{"formula": "IrNb3N", "sg": "Cmcm, No. 63", "xc": "DFT (r2SCAN)", "width of hyperbolic range [eV]": 0.00, "mean interband ε2 from 800 to 2500 nm": 52}
{"formula": "Ag3In", "sg": "C2/m", "xc": "DFT (r2SCAN)", "width of hyperbolic range [eV]": 0.00, "mean interband ε2 from 800 to 2500 nm": 22}
{"formula": "Zr2RhZn", "sg": "P4/mmm", "xc": "DFT (r2SCAN)", "width of hyperbolic range [eV]": 0.00, "mean interband ε2 from 800 to 2500 nm": 32}
{"formula": "Bi2Ca4N", "sg": "I4/mmm, No. 139", "xc": "r2SCAN+rVV10", "width of hyperbolic range [eV]": 0.00, "mean interband ε2 from 800 to 2500 nm": 9.3}
{"formula": "Ni2ZrSi", "sg": "Cmcm", "xc": "DFT (r2SCAN)", "width of hyperbolic range [eV]": 0.00, "mean interband ε2 from 800 to 2500 nm": 30}
{"formula": "Ga2Au4MgBa", "sg": "R-3m, No. 166", "xc": "DFT (r2SCAN)", "width of hyperbolic range [eV]": 0.00, "mean interband ε2 from 800 to 2500 nm": 38}
{"formula": "Ga3AgPt4Ba2", "sg": "P-4m2, No. 115", "xc": "DFT (r2SCAN)", "width of hyperbolic range [eV]": 0.00, "mean interband ε2 from 800 to 2500 nm": 32}
{"formula": "Sr2CuAu4Ga3", "sg": "P-4m2", "xc": "DFT (r2SCAN)", "width of hyperbolic range [eV]": 0.00, "mean interband ε2 from 800 to 2500 nm": 32}
{"formula": "SnRhNb14", "sg": "Cmmm, No. 65", "xc": "DFT (r2SCAN)", "width of hyperbolic range [eV]": 0.00, "mean interband ε2 from 800 to 2500 nm": 67}
{"formula": "AlZnLa2", "sg": "P4/mmm, No. 123", "xc": "DFT (r2SCAN)", "width of hyperbolic range [eV]": 0.00, "mean interband ε2 from 800 to 2500 nm": 33}
{"formula": "Pd2Ba2SbAs", "sg": "P-6m2, No. 187", "xc": "r2SCAN+rVV10", "width of hyperbolic range [eV]": 0.45, "mean interband ε2 from 800 to 2500 nm": 11}
{"formula": "Ag4F3", "sg": "Amm2, No. 38", "xc": "DFT (r2SCAN)", "width of hyperbolic range [eV]": 1.13, "mean interband ε2 from 800 to 2500 nm": 2.9}
{"formula": "Sr2MgIr3Sb4", "sg": "P-4m2", "xc": "DFT (r2SCAN)", "width of hyperbolic range [eV]": 0.00, "mean interband ε2 from 800 to 2500 nm": 26}
{"formula": "BiSn3Ni12", "sg": "P4/mmm, No. 123", "xc": "DFT (r2SCAN)", "width of hyperbolic range [eV]": 0.00, "mean interband ε2 from 800 to 2500 nm": 61}
{"formula": "Sr5Au3", "sg": "I4/mcm", "xc": "DFT (r2SCAN)", "width of hyperbolic range [eV]": 0.00, "mean interband ε2 from 800 to 2500 nm": 35}
{"formula": "Sc5GaAl4", "sg": "P4/mmm", "xc": "DFT (r2SCAN)", "width of hyperbolic range [eV]": 0.00, "mean interband ε2 from 800 to 2500 nm": 22}
{"formula": "YNi", "sg": "Cmcm", "xc": "DFT (r2SCAN)", "width of hyperbolic range [eV]": 0.00, "mean interband ε2 from 800 to 2500 nm": 32}
{"formula": "Pt9PdMg2", "sg": "P4/mmm, No. 123", "xc": "DFT (r2SCAN)", "width of hyperbolic range [eV]": 0.00, "mean interband ε2 from 800 to 2500 nm": 70}
{"formula": "SnZn2Mg6", "sg": "Immm, No. 71", "xc": "DFT (r2SCAN)", "width of hyperbolic range [eV]": 0.00, "mean interband ε2 from 800 to 2500 nm": 63}
{"formula": "ZnRh5Ca2B2", "sg": "P4/mbm, No. 127", "xc": "DFT (r2SCAN)", "width of hyperbolic range [eV]": 0.00, "mean interband ε2 from 800 to 2500 nm": 30}
{"formula": "Pd5Ni2La5", "sg": "C2/m, No. 12", "xc": "DFT (r2SCAN)", "width of hyperbolic range [eV]": 0.00, "mean interband ε2 from 800 to 2500 nm": 32}
{"formula": "Pt2Sc2Ba", "sg": "I4/mmm, No. 139", "xc": "DFT (r2SCAN)", "width of hyperbolic range [eV]": 0.00, "mean interband ε2 from 800 to 2500 nm": 29}
{"formula": "Zn2In3Ga4", "sg": "P-1", "xc": "DFT (r2SCAN)", "width of hyperbolic range [eV]": 0.00, "mean interband ε2 from 800 to 2500 nm": 53}
{"formula": "Bi8AuNi3", "sg": "R-3, No. 148", "xc": "DFT (r2SCAN)", "width of hyperbolic range [eV]": 0.00, "mean interband ε2 from 800 to 2500 nm": 66}